First-principles data

- TiFe$_2$Pd$_6$ in #69: DFT-r2SCAN V$_{zz}$ at the Ti nucleus 0.97 ×10²¹ V/m², quadrupole asymmetry parameter for titanium 0.04, Ti quadrupolar coupling magnitude 5.79 MHz, frequency of the uppermost Ti NQR line 1.24 MHz, V$_{zz}$ at the Fe nucleus 2.87 ×10²¹ V/m², quadrupole asymmetry parameter for iron 0.11
- CsYCoCl6 in C2: r²SCAN+U+rVV10 V$_{zz}$ at the Cs nucleus -6.56 ×10²¹ V/m², quadrupole asymmetry parameter for cesium 0.01, Cs quadrupolar coupling magnitude 0.544 MHz, frequency of the uppermost Cs NQR line 0.117 MHz, V$_{zz}$ at the Y nucleus 1.36 ×10²¹ V/m², quadrupole asymmetry parameter for yttrium 0.35
- Y$_2$Sc$_2$Sn$_2$C in #139: DFT-r2SCAN V$_{zz}$ at the Y nucleus -7.47 ×10²¹ V/m², quadrupole asymmetry parameter for yttrium 0.00, V$_{zz}$ at the Sc nucleus -10.3 ×10²¹ V/m², quadrupole asymmetry parameter for scandium 0.04, Sc quadrupolar coupling magnitude 54.7 MHz, frequency of the uppermost Sc NQR line 11.7 MHz
- KSbSeS in #5: r²SCAN+rVV10 V$_{zz}$ at the Se nucleus 28.5 ×10²¹ V/m², quadrupole asymmetry parameter for selenium 0.83, V$_{zz}$ at the S nucleus 12.0 ×10²¹ V/m², quadrupole asymmetry parameter for sulfur 0.88, S quadrupolar coupling magnitude 20.2 MHz, frequency of the uppermost S NQR line 11.3 MHz
- Mg(NH$_3$)$_2$I$_2$ in #12: r²SCAN+rVV10 V$_{zz}$ at the Mg nucleus -4.10 ×10²¹ V/m², quadrupole asymmetry parameter for magnesium 0.01, Mg quadrupolar coupling magnitude 19.7 MHz, frequency of the uppermost Mg NQR line 5.92 MHz, V$_{zz}$ at the N nucleus -6.10 ×10²¹ V/m², quadrupole asymmetry parameter for nitrogen 0.03
- NiCoSe$_4$ in #10: r²SCAN+rVV10 V$_{zz}$ at the Ni nucleus 1.41 ×10²¹ V/m², quadrupole asymmetry parameter for nickel 0.45, Ni quadrupolar coupling magnitude 5.51 MHz, frequency of the uppermost Ni NQR line 2.84 MHz, V$_{zz}$ at the Co nucleus 2.36 ×10²¹ V/m², quadrupole asymmetry parameter for cobalt 0.15
- NiPdTe in Pnma: DFT-r2SCAN V$_{zz}$ at the Ni nucleus -2.43 ×10²¹ V/m², quadrupole asymmetry parameter for nickel 0.56, Ni quadrupolar coupling magnitude 9.53 MHz, frequency of the uppermost Ni NQR line 5.00 MHz, V$_{zz}$ at the Pd nucleus -2.10 ×10²¹ V/m², quadrupole asymmetry parameter for palladium 0.44
- KBiGeS$_3$ in #11: r²SCAN+rVV10 V$_{zz}$ at the K nucleus -1.46 ×10²¹ V/m², quadrupole asymmetry parameter for potassium 0.22, K quadrupolar coupling magnitude 2.13 MHz, frequency of the uppermost K NQR line 1.08 MHz, V$_{zz}$ at the Bi nucleus 3.86 ×10²¹ V/m², quadrupole asymmetry parameter for bismuth 0.62
- Sc2Rh5ZnB2 in P4/mbm: DFT-r2SCAN V$_{zz}$ at the Sc nucleus -2.02 ×10²¹ V/m², quadrupole asymmetry parameter for scandium 0.92, Sc quadrupolar coupling magnitude 10.7 MHz, frequency of the uppermost Sc NQR line 2.09 MHz, V$_{zz}$ at the Zn nucleus 1.92 ×10²¹ V/m², quadrupole asymmetry parameter for zinc 0.00
- LiLa$_2$CrO$_6$ in #2: r²SCAN+U V$_{zz}$ at the Li nucleus 0.147 ×10²¹ V/m², quadrupole asymmetry parameter for lithium 0.82, Li quadrupolar coupling magnitude 0.142 MHz, frequency of the uppermost Li NQR line 0.079 MHz, V$_{zz}$ at the Cr nucleus 8.82 ×10²¹ V/m², quadrupole asymmetry parameter for chromium 0.35
- CaRhZn$_{11}$ in #12: DFT-r2SCAN V$_{zz}$ at the Ca nucleus -1.77 ×10²¹ V/m², quadrupole asymmetry parameter for calcium 0.19, Ca quadrupolar coupling magnitude 1.75 MHz, frequency of the uppermost Ca NQR line 0.373 MHz
- Ti$_2$Fe$_3$Zn in #194: DFT-r2SCAN V$_{zz}$ at the Ti nucleus -0.72 ×10²¹ V/m², quadrupole asymmetry parameter for titanium 0.00, Ti quadrupolar coupling magnitude 4.29 MHz, frequency of the uppermost Ti NQR line 0.920 MHz, V$_{zz}$ at the Fe nucleus -5.88 ×10²¹ V/m², quadrupole asymmetry parameter for iron 0.38
- Y3Mg3RhPdCu in P-6: DFT-r2SCAN V$_{zz}$ at the Y nucleus 3.62 ×10²¹ V/m², quadrupole asymmetry parameter for yttrium 0.64, V$_{zz}$ at the Mg nucleus -0.37 ×10²¹ V/m², quadrupole asymmetry parameter for magnesium 0.44, Mg quadrupolar coupling magnitude 1.78 MHz, frequency of the uppermost Mg NQR line 0.515 MHz
- Tl$_2$MoOF$_5$ in #107: r²SCAN+U+rVV10 V$_{zz}$ at the O nucleus -6.18 ×10²¹ V/m², quadrupole asymmetry parameter for oxygen 0.00, O quadrupolar coupling magnitude 3.83 MHz, frequency of the uppermost O NQR line 1.15 MHz
- TlBi$_2$ScO$_6$ in #146: DFT-r2SCAN V$_{zz}$ at the Tl nucleus 20.7 ×10²¹ V/m², quadrupole asymmetry parameter for thallium 0.00, V$_{zz}$ at the Sc nucleus 2.62 ×10²¹ V/m², quadrupole asymmetry parameter for scandium 0.00, Sc quadrupolar coupling magnitude 13.9 MHz, frequency of the uppermost Sc NQR line 2.99 MHz
- KPuTe4 in P4/nbm: r²SCAN+rVV10 V$_{zz}$ at the K nucleus -0.39 ×10²¹ V/m², quadrupole asymmetry parameter for potassium 0.02, K quadrupolar coupling magnitude 0.564 MHz, frequency of the uppermost K NQR line 0.282 MHz, V$_{zz}$ at the Te nucleus 70.6 ×10²¹ V/m², quadrupole asymmetry parameter for tellurium 0.25
- SrTa2O6 in C2/m: DFT-r2SCAN V$_{zz}$ at the Sr nucleus 5.27 ×10²¹ V/m², quadrupole asymmetry parameter for strontium 0.33, Sr quadrupolar coupling magnitude 38.9 MHz, frequency of the uppermost Sr NQR line 6.42 MHz, V$_{zz}$ at the Ta nucleus -14.8 ×10²¹ V/m², quadrupole asymmetry parameter for tantalum 0.39
- Rb3CuHg2F9 in C2/m: r²SCAN+U V$_{zz}$ at the Cu nucleus -24.7 ×10²¹ V/m², quadrupole asymmetry parameter for copper 0.01, Cu quadrupolar coupling magnitude 132 MHz, frequency of the uppermost Cu NQR line 65.8 MHz
- CeThTiN4 in Cmcm: DFT-r2SCAN V$_{zz}$ at the Th nucleus -39.8 ×10²¹ V/m², quadrupole asymmetry parameter for thorium 0.03, Th quadrupolar coupling magnitude 2992 MHz, frequency of the uppermost Th NQR line 897 MHz, V$_{zz}$ at the Ti nucleus 8.80 ×10²¹ V/m², quadrupole asymmetry parameter for titanium 0.01
- Ba$_2$ZnGa$_4$Al$_3$ in #115: DFT-r2SCAN V$_{zz}$ at the Ba nucleus 3.60 ×10²¹ V/m², quadrupole asymmetry parameter for barium 0.49, Ba quadrupolar coupling magnitude 20.5 MHz, frequency of the uppermost Ba NQR line 10.7 MHz, V$_{zz}$ at the Zn nucleus -2.80 ×10²¹ V/m², quadrupole asymmetry parameter for zinc 0.00
- Zr$_2$Ta$_4$Sn$_3$C$_3$ in #15: DFT-r2SCAN V$_{zz}$ at the Zr nucleus 2.25 ×10²¹ V/m², quadrupole asymmetry parameter for zirconium 0.85, Zr quadrupolar coupling magnitude 9.58 MHz, frequency of the uppermost Zr NQR line 2.60 MHz
- CsSbS$_2$ in #14: r²SCAN+rVV10 V$_{zz}$ at the Cs nucleus 4.87 ×10²¹ V/m², quadrupole asymmetry parameter for cesium 0.04, Cs quadrupolar coupling magnitude 0.404 MHz, frequency of the uppermost Cs NQR line 0.086 MHz, V$_{zz}$ at the Sb nucleus -28.4 ×10²¹ V/m², quadrupole asymmetry parameter for antimony 0.64
- Ag$_3$Zn$_3$Ga$_2$ in #12: DFT-r2SCAN V$_{zz}$ at the Ga nucleus -8.32 ×10²¹ V/m², quadrupole asymmetry parameter for gallium 0.26, Ga quadrupolar coupling magnitude 34.4 MHz, frequency of the uppermost Ga NQR line 17.4 MHz
- KMoP2O7 in P21/c: r²SCAN+U V$_{zz}$ at the K nucleus -1.41 ×10²¹ V/m², quadrupole asymmetry parameter for potassium 0.47, K quadrupolar coupling magnitude 2.05 MHz, frequency of the uppermost K NQR line 1.06 MHz, V$_{zz}$ at the Mo nucleus -1.45 ×10²¹ V/m², quadrupole asymmetry parameter for molybdenum 1
- Sr$_2$Zn$_2$Ga in #15: DFT-r2SCAN V$_{zz}$ at the Sr nucleus 4.45 ×10²¹ V/m², quadrupole asymmetry parameter for strontium 0.45, Sr quadrupolar coupling magnitude 32.8 MHz, frequency of the uppermost Sr NQR line 5.37 MHz, V$_{zz}$ at the Zn nucleus 3.17 ×10²¹ V/m², quadrupole asymmetry parameter for zinc 0.75
- La$_4$Co$_3$Ni in #25: DFT-r2SCAN V$_{zz}$ at the Ni nucleus 2.69 ×10²¹ V/m², quadrupole asymmetry parameter for nickel 0.85, Ni quadrupolar coupling magnitude 10.5 MHz, frequency of the uppermost Ni NQR line 5.87 MHz
- TiV3C2As2 in P3m1: DFT-r2SCAN V$_{zz}$ at the Ti nucleus 1.44 ×10²¹ V/m², quadrupole asymmetry parameter for titanium 0.00, Ti quadrupolar coupling magnitude 8.60 MHz, frequency of the uppermost Ti NQR line 1.84 MHz
- Ca$_3$PtAl$_3$Sn$_2$ in #189: DFT-r2SCAN V$_{zz}$ at the Ca nucleus 0.78 ×10²¹ V/m², quadrupole asymmetry parameter for calcium 0.88, Ca quadrupolar coupling magnitude 0.770 MHz, frequency of the uppermost Ca NQR line 0.151 MHz, V$_{zz}$ at the Al nucleus -1.91 ×10²¹ V/m², quadrupole asymmetry parameter for aluminum 0.32
- KNa2LaBr6 in R3: r²SCAN+rVV10 V$_{zz}$ at the K nucleus 0.73 ×10²¹ V/m², quadrupole asymmetry parameter for potassium 0.00, K quadrupolar coupling magnitude 1.07 MHz, frequency of the uppermost K NQR line 0.533 MHz, V$_{zz}$ at the La nucleus 1.16 ×10²¹ V/m², quadrupole asymmetry parameter for lanthanum 0.00
- Cs2KLaF6 in P21/c: DFT-r2SCAN V$_{zz}$ at the Cs nucleus -4.08 ×10²¹ V/m², quadrupole asymmetry parameter for cesium 0.40, Cs quadrupolar coupling magnitude 0.339 MHz, frequency of the uppermost Cs NQR line 0.071 MHz, V$_{zz}$ at the K nucleus 0.31 ×10²¹ V/m², quadrupole asymmetry parameter for potassium 0.60
- RbCu$_2$TaS$_4$ in #40: DFT-r2SCAN V$_{zz}$ at the Rb nucleus -1.32 ×10²¹ V/m², quadrupole asymmetry parameter for rubidium 0.29, Rb quadrupolar coupling magnitude 4.28 MHz, frequency of the uppermost Rb NQR line 2.17 MHz, V$_{zz}$ at the Ta nucleus -10.5 ×10²¹ V/m², quadrupole asymmetry parameter for tantalum 0.16
- MnCoB$_2$ in #38: DFT-r2SCAN V$_{zz}$ at the Mn nucleus 1.56 ×10²¹ V/m², quadrupole asymmetry parameter for manganese 0.23, Mn quadrupolar coupling magnitude 12.4 MHz, frequency of the uppermost Mn NQR line 3.69 MHz, V$_{zz}$ at the Co nucleus 6.14 ×10²¹ V/m², quadrupole asymmetry parameter for cobalt 0.38